With r²SCAN, we obtain for Ca3Au7Si4 (Imm2) a spectral width of the indefinite-permittivity range of 0.00 eV and an interband ε$_{2}$ averaged over 800–2500 nm of 30.